Computed values

At the HSE level, a Sn substitutional on Si (SnSi) (site 1 of 2) in two-layer pseudowollastonite (CaSiO3) (substitution level 1/6) shows a lattice constant a of 11.93 angstrom, a b-axis length of 6.886 angstrom, a c-axis lattice parameter of 10.74 angstrom, an average nearest-neighbor distance at the 4-coordinate dopant site of 1.927 angstrom and a relative change in volume per atom of 3.193 %.
At the r²SCAN level, HHgOF (space group Pmn21) shows an effective mass of electrons of 0.33 m_e.
At the r²SCAN level, Ir2 Si1 (space group Pnma) shows a ΔH_f of -0.49 eV per atom.
At the r²SCAN level, Rh26 Zr1 (space group Fm-3m) shows a lattice constant a of 11.46 angstrom.